{"compound": "hexagonal Rb3Nb2Br9 (10-10) surface", "space_group": "P63/mmc, no. 194", "system": "top layer Br, then half a layer of Rb and 4 Br", "method": "r2SCAN+rVV10", "E_surf [J/m²]": 0.2}